Calculated properties

Q: What does GGA-PBEsol give for Pd₅AgTe (P4/mmm)?
A: The resistivity at 300 K is 8.5 μΩ cm.

Q: What does GGA-PBEsol give for La2Al3Ga (Pmm2)?
A: The resistivity at 300 K is 44.2 μΩ cm.

Task: estimate the GGA-PBEsol result for Zr₂OS (P6₃/mmc).
Answer: resistivity at 300 K 68.4 μΩ cm

Q: What does GGA-PBEsol give for Y₂HfNiCu₂Al₃ (Amm2)?
A: The resistivity at 300 K is 58.7 μΩ cm.